Calculated properties

the second transition state in the aqueous cleavage of the In-P bond of In(OH)2(H2O)-PH2 (a cluster model of InP) by water, 2 further explicit waters, in pure water, hydrolysis; at this point: In-P breaks by ωB97M-V/SMD//B3LYP-D4 → Wiberg bond order between the central In and the leaving P 0.16
first transition state for In–P bond cleavage in In(OH)$_2$(H$_2$O)-PH$_2$ (InP cluster model) by HF in water, 4 further explicit waters, etchant at 1 mol/L, a path on which the metal first binds the new group; at this point: H transfer by ωB97M-V/SMD//B3LYP-D4 → Wiberg bond order between the central In and the leaving P 0.70, partial charge on the central In from IAO population analysis 1.42 e, net atomic charge of the leaving P from IAO population analysis -0.04 e